DFT results

1. cadmium aluminum oxide (CdAl2O4) (No. 74), +3% equibiaxial strain in (001): MACE-MPA-0 (machine-learned potential) cell volume per atom 11.3 Å3/atom
2. Ni-Ag-In-Bi compound Ni3AgInBi (No. 187): DFT-HSE06 cell volume per atom 16.1 Å3/atom